Computed values

r2SCAN+rVV10 gives the reaction Na-O + NH3 → Na-NH2 + H-O of one molecule with one Na-O bond in Na2Si2O5 in non-crystalline form (representative site with a 2.28 Å Na–O bond, target Na bound to 5 O, leaving O bound to 1 Si and 3 Na inclined at 86°, 99° and 134° to the bond, post-reaction) (remark: a learned potential made the glass; other bonds change too) a net Bader charge of the sodium atom under attack of 0.89 e, a Bader charge of the leaving oxygen of -1.57 e, a net atomic charge of the molecule's N from Bader analysis of -1.47 e and a net atomic charge of the transferred H from Bader analysis of 0.67 e.